{"compound": "amorphous In-Ga mixed oxide with a molar In-to-Ga ratio of 1:2", "system": "O atom (bonded to 2 In and 1 Ga; 2.72 Å from the defect) at an O vacancy holding one H (charge -1; as H on metal; the missing O was bonded to 2 Ga; nearest metals Ga at 1.4 Å, Ga at 1.7 Å, Ga at 2.6 Å, In at 2.9 Å and In at 3.5 Å)", "method": "LAK on r2SCAN geometries", "remark": "such values missed their lab check; a learned potential made the glass; metals trap two of the electrons, and in HSE06 such forms are almost never as stable as charge +1", "¹⁷O quadrupolar coupling constant C_Q [MHz]": 4.95}
{"compound": "Bi monomer at a close-packed step on Ir(100)", "method": "transition-state theory on r2SCAN+rVV10", "remark": "this method missed its lab check on barriers", "terrace diffusion hop rate per path at 25 °C [s⁻¹]": 0.00012, "terrace diffusion hop rate per path at 100 °C [s⁻¹]": 0.21, "terrace diffusion hop rate per path at 250 °C [s⁻¹]": 1100, "terrace diffusion hop rate per path at 400 °C [s⁻¹]": 120000}
{"compound": "reaction NiCp(NO)* → Ni(cyclo[CCHCHCHCH])(NO)* + H* on Al/Ni-terminated NiAl(110) precovered with 10.7 H per nm²", "system": "0.94 nm² cell", "method": "harmonic transition-state theory on r2SCAN+rVV10//rev-vdW-DF2", "remark": "the same calculation in rev-vdW-DF2 missed its lab check on clean surfaces' barriers; the layer rearranges into a higher form than its reference, and a lower one may exist; the barrier may be too high, as the path starts above the reactants' lowest state; may be too fast, as any rise to the separated fragments isn't counted", "log10 of the rate constant of the forward reaction in s⁻¹ at 200 °C": -9.9, "log10 of the rate constant of the forward reaction in s⁻¹ at 300 °C": -6.1, "log10 of the rate constant of the forward reaction in s⁻¹ at 400 °C": -3.4}
{"compound": "amorphous SiO2 terminated with free OH groups at 1.4 per nm²", "system": "etch step (*O)3Si(OH) + HF(g) → (*O)2SiF(OH) + *OH (HF breaking the Si-O back bond, with a neighbouring group of the surface as the proton's relay), at the Si that starts bonded to O at 1.62, O at 1.63, O at 1.65 and O at 1.66 Å, whose 1.63 Å bond breaks, 1.45 nm² cell", "method": "HSE06-D3(BJ)//r2SCAN+rVV10", "remark": "not checked against measurements; one patch of a glass that a learned potential made; one site of one small amorphous model; the surface is metastable, as it has a lower form", "E(product) − E(separated reactants) at the best site found [eV]": -2.04}
{"compound": "carborundum (SiC)", "space_group": "P6_3mc, no. 186", "system": "interstitial N at the C core of the vacancy-type Frank partial dislocation, 4H polytype, Burgers vector 1/4[0001], line along ⟨11-20⟩, fault plane (0001), lowest core structure found, one defect per 12.3 Å of line", "method": "r²SCAN", "remark": "this method missed its lab check in Si; the clean core has a lower form, which was corrected for; the core shifts or is rebuilt, so it depends on the defects' spacing", "Eb to the dislocation (Eb > 0 attractive), EF at midgap, q_core = +1, q_bulk = 0 [eV]": 4.14, "Eb to the dislocation (q = +2, Eb > 0 attractive) [eV]": 5.17, "Eb to the dislocation (q = +1, Eb > 0 attractive) [eV]": 4.90, "Eb to the dislocation (q = 0, Eb > 0 attractive) [eV]": 4.03, "Eb to the dislocation (q = -1, Eb > 0 attractive) [eV]": 4.00}
{"compound": "one Rh interstitial in carbon-doped oxide (SiCOH) with a methyl-to-Si ratio of 1/3", "system": "charge 0, mean over cells' lowest sites", "method": "DD-PBE0 on r2SCAN geometries", "remark": "not checked against measurements; the glass is a bond-switching model", "solution energy with a gas-phase Rh atom as reference [eV]": -1.04}
{"compound": "In dangling-bond defect (two In–As back bonds, one In–O) in the interfacial region of HfO2 on In-terminated InAs(001)", "system": "0.3 Å into the InAs from interface 1, the upper cation-terminated (001) face of InAs against HfO2, total charge 0, reaction: In• + HCl → In-Cl + H", "method": "r²SCAN", "remark": "one path at one site in one model; not checked against measurements", "reaction energy from isolated reactants to isolated products [eV]": 1.04}
{"compound": "unpassivated InP(110) surface", "system": "reaction H2 → H* + H* (dissociative adsorption), 1.47 nm² cell", "method": "transition-state theory on rev-vdW-DF2//r2SCAN+rVV10", "remark": "r2SCAN+rVV10 missed its lab check on barriers", "log10 of the rate in s⁻¹ per unoccupied site for gas-phase reactant at 1 Torr crossing the barrier at 100 °C": -14.5, "log10 of the rate in s⁻¹ per unoccupied site for gas-phase reactant at 1 Torr crossing the barrier at 200 °C": -10.6, "log10 of the rate in s⁻¹ per unoccupied site for gas-phase reactant at 1 Torr crossing the barrier at 300 °C": -8.1, "log10 of the rate in s⁻¹ per unoccupied site for gas-phase reactant at 1 Torr crossing the barrier at 400 °C": -6.2}